Calculated properties

According to PBE, cubic C1 O3 V3 [Pm-3m, cubic] has a V/N of 9 Å³/atom. According to an optimally tuned hybrid with spin-orbit coupling, monoclinic H2 P1 Rb2 [Cm, monoclinic] has a computed E_g of 3.0 eV. According to r2SCAN, PbBiFeS4 [P-1] has a ρ_calc of 5.55 g/cm^3, an energy relative to competing phases of 27 meV atom⁻¹ and an E_coh of 3.59 eV per atom. At the r2SCAN+rVV10 level, orthorhombic I3 Li1 Zn1 [C2221, orthorhombic] shows a magnetic moment of 0.0 Bohr magnetons per atom. At the HSE06 with spin-orbit coupling level, rhombohedral N2 Na1 Ta1 [R-3m, rhombohedral] shows a computed E_g of 2.2 eV. At the r2SCAN+rVV10 level, trigonal Al2 Bi1 O6 Rb1 [P312, trigonal] shows a V/N of 16 Å³/atom. At the HSE06 level, Cu3VO4 [I-42m] shows a V/N of 12 Å³/atom. At the PBE level, CsCuTe4 [Cmcm] shows a computed E_g of 0.0 eV. At the r2SCAN+U level, rhombohedral B2 Ni1 O6 Ti1 [R-3, rhombohedral] shows a computed smallest direct gap of 3.08 eV. At the r2SCAN+rVV10 level, orthorhombic Au1 Ce1 Rb1 Se3 [Cmcm, orthorhombic] shows a ρ_calc of 6.47 g/cm^3, an energy relative to competing phases of -11 meV atom⁻¹ and an E_coh of 4.24 eV per atom. At the r2SCAN level, orthorhombic F7 Y1 Zr1 [Cmcm, orthorhombic] shows a V/N of 18 Å³/atom. According to r2SCAN+rVV10, trigonal Ag2 I6 Pd1 [P-31m, trigonal] has a magnetic moment of 0.0 Bohr magnetons per atom.